Calculated properties

| compound | symmetry | case | theory | result |
|---|---|---|---|---|
| CaLu2O4 | Pnma, orthorhombic | - | DD-r²SCANH with spin-orbit coupling | theoretical energy gap 6.44 eV |
| Hf2NiS4 | C2/m, monoclinic | double counting: fixed, kelvin: 600 | PBEsol+DMFT at 600 K with a fixed double counting | relative DMFT spectral weight of the magnetic ions at the poorer gap edge (taken as 0 for no gap or a gap set by a wide band) 0.0 % |
| KLiO4W | P63, hexagonal | - | r2SCAN | D_calc 4.00 g/cm3; energy above the convex hull of competing phases 14 meV/atom; crystal binding energy relative to isolated atoms 5.50 eV per atom |
| InCl | Cmcm | - | DD-RSH-CAM with spin-orbit coupling | theoretical energy gap 1.58 eV |
| TiTa2O6 | C2/m | - | r²SCAN+U | D_calc 8.10 g/cm3; energy above the convex hull of competing phases 35 meV/atom |
| O6Sn2Zr | P42/mnm, tetragonal | - | HSE06 | theoretical smallest direct band-gap energy E_g,dir 4.33 eV |
| Sr2InSbO6 | P21/c | - | HSE06 | atomic volume 13.3 Å³ per atom |
| Cl3H4NSe2 | P-1, triclinic | - | r²SCAN+D4 | theoretical energy gap 2.26 eV |
| IrSiV2 | Ama2, orthorhombic | - | r2SCAN | heat of formation -0.58 eV per atom |
| OsTa2 | I4/mmm, tetragonal | - | PBE | atomic volume 16.9 Å³ per atom |
| FeScSi2Ti | C2/m, monoclinic | - | r2SCAN | heat of formation -0.64 eV per atom |
| CrF6K2 | Fm-3m, cubic | - | PBE | theoretical energy gap 0.13 eV |